Computed values

Crystal; Space group; Case; Functional; Result
ScInO3; R-3; -; hybrid DFT (HSE06); calculated smallest direct gap 5.087 eV
cubic RbMgCl3; -; (110) biaxial strain, ε = -1%; DD-r²SCANH; calculated smallest direct gap 8.322 eV
ZrRhAs; F-43m; -; LDA+SOC; calculated smallest direct gap 1.106 eV
Li2MgI4; C2/m; -; GW (G0W0 from r²SCAN); calculated smallest direct gap 5.406 eV
stannite Cu2HgSiTe4; I-42m; +1.6% uniaxial strain along [100]; GW (G0W0 from r²SCAN); calculated smallest direct gap 0.450 eV
Au3AsS4; Pmn21; -; r²SCAN+D4; calculated smallest direct gap 0.195 eV
CaMgO2; Pmmn; +2.4% biaxial strain parallel to (001), zero out-of-plane strain; HLE17; calculated smallest direct gap 4.923 eV
AlSbO4; P21/c; lattice fixed to that of ScSbO4; hybrid DFT (HSE06); calculated smallest direct gap 2.384 eV
HgZn3S2Se2; Pm; -; DFT (r2SCAN); calculated smallest direct gap 1.241 eV
MgZnGe2P4; I-4; -; hybrid DFT (HSE06); calculated smallest direct gap 2.091 eV
MgHg2ZnSe4; P-42m; -; HSEsol; "calculated smallest direct gap 1.159 eV; hole mass (harmonic mean over directions) 0.222 m_e"
Mg2HfTiN4; P2/m; ε_[001] = +1.5%, uniaxial; hybrid DFT (HSE06); "calculated smallest direct gap 1.652 eV; energy relative to the unstrained cell 3.122 meV/atom; uniaxial stress, positive in tension 6.644 GPa"